Computed values

Task: estimate the PBEsol on HSE06 geometries result for Al on Hf's site next to Si on Hf's site in HfZrO4 [Pc] (polar orthorhombic phase, Hf and Zr in alternate (001) planes, charge 0, spin 1/2, about C1 symmetry) (remark: a lower, rearranged state exists).
Answer: total spin population on the Al atoms -0.01 electrons, total spin population on the Hf atoms 0.00 electrons, total spin population on the O atoms 1.01 electrons, total spin population on the Si atoms 0.00 electrons and total spin population on the Zr atoms -0.01 electrons

Task: estimate the PBEsol on HSE06 geometries result for interstitial Ru in alpha-Al2O3 [R-3c] (charge 0, spin 1, about S6 symmetry) (remark: the ground state is unsure).
Answer: total spin population on the Al atoms 0.01 electrons, total spin population on the O atoms 0.48 electrons and total spin population on the Ru atoms 1.52 electrons

Q: What does DD-PBE0 on HSE06 geometries give for a Sc-for-Al substitution adjacent to an Y-for-Al substitution in wurtzite aluminum nitride [P6₃mc] (charge -1, spin 1/2, about C1 symmetry)?
A: The total spin population on the Al atoms is 0.20 electrons, the total spin population on the N atoms is 0.24 electrons, the total spin population on the Sc atoms is 0.34 electrons and the total spin population on the Y atoms is 0.21 electrons.